We ran r2SCAN+rVV10 on the band of the rock of CH3 bonded to N (the 2nd highest in wavenumber of 3 such; 3 modes per cell) at the reacting site after the step Mg-O-H* + Hf(NMe2)4 → Mg-O-Hf(NMe2)3* + HNMe2 (earlier: MgCp2 binds at O-H and loses Cp as CpH, then H2O replaces the grafted group's Cp with OH, releasing CpH) on (101) surface of α-cristobalite SiO<sub>2</sub> with 4.9 Q³ silanols/nm² (1.6 nm² per periodic cell) (remark: such values missed their lab check in r2SCAN+rVV10; the product may have lower forms) and found that its intensity-weighted mean harmonic frequency is 1155 cm^-1 and its harmonic wavenumber ν̃ of the deuterated analogue (D instead of H) is 929 cm^-1.
We ran r2SCAN on r2SCAN+rVV10 geometries on a surface Hf atom (bonded to 6 O, and to O of the adsorbate; 1.1 Å below the adsorbate-free surface's top heavy atom) beside intact adsorbed H2O on bare monoclinic HfO2(001) (coverage 0.95 per nm²) (remark: the surface is metastable, as it has a lower form; at best metastable, as a reacted form is lower) and found that its Hf Bader charge (ground state) is 2.60 e and its final-state partial charge on Hf from Bader analysis, including the charge of the core hole is 2.74 e.